At the WC level, Mo₂In₂C (#194) shows a density of states within about 0.2 eV of the Fermi energy of 0.480 states/eV per atom.
According to PET-OMAD-S (machine-learned potential), magnesium orthotitanate (#74) (-0.8% biaxial strain in the (010) plane) has a cell volume per atom of 10.6 Å^3/atom.